Cs2TaOI5 in I4mm by DFT-r2SCAN (remark: doubtful) → mean electron effective mass 1.00 electron masses
Ba2OPo in P4/nmm by DFT-r2SCAN → mean electron effective mass 0.36 electron masses
C5H5BO4 in P21/c, +1.2% biaxial strain in the (001) plane by r2SCAN+D3(BJ)-ATM → mean electron effective mass 5.73 electron masses
Mg2Pb5S5Se2 in Cm, -1% uniaxial strain along [010] by DFT-PBEsol → mean electron effective mass 0.23 electron masses